Simulation summary

Calculations on trigonal Ca2MgO3 (P-3m1, no. 164) with QSGW yield a computed VBM–CBM gap of 7.79 eV. Calculations on rhombohedral KLi6BiO6 (R-3m, no. 166) with HSE06 yield a computed Eg^dir of 3.328 eV. With rVV10, we obtain for tetragonal Ga4Al2P3As3 (P-4m2, no. 115) (+3% uniaxial strain along [100]) a computed Eg^dir of 1.007 eV. With HSE06, we obtain for CaPtAl (P-62m) a frequency of the lowest Γ-point optical mode (negative values denote imaginary frequencies) of 72.68 cm^-1. With r2SCAN, we obtain for orthorhombic Ti2VCN2 (Imm2, no. 44) a formation energy of -1.45 eV atom⁻¹. With rVV10, we obtain for monoclinic Sn2TaSe4Te2 (C2/m, no. 12) (-0.5% biaxial strain in the (001) plane) a lattice constant a of 13.97 Å, a b of 3.801 Å, a lattice parameter c of 9.686 Å, a ρ_calc of 6.472 g/cm³, an average nearest-neighbor distance ⟨dNN⟩ of 2.725 Å and a smallest first-neighbour distance of selenium of 2.641 Å. Calculations on In3Bi3S2Se2Te5 (Cm) with r²SCAN+D3(BJ) yield an atomic volume of 30.6 Å3/atom. Calculations on tetragonal Li4HfS4 (I-42m, no. 121) with optB88-vdW (remark: without LO-TO splitting) yield an ω_max(Γ) of 449 cm^-1. Calculations on hexagonal BaCdOSe (P63mc, no. 186) (+1.5% biaxial strain in the (0001) plane, other dimensions held) with r2SCAN (remark: without LO-TO splitting) yield an ω_max(Γ) of 502 cm^-1. With PBEsol, we obtain for orthorhombic LiO2Cl (Cmcm, no. 63) a computed Eg^dir of 3.020 eV. With HSE06, we obtain for Be2Cd2SeTe3 (Amm2) a formation energy of -0.53 eV atom⁻¹. With HSE06, we obtain for tetragonal BaMgO2 (P4/nmm, no. 129) an atomic volume of 15.0 Å3/atom.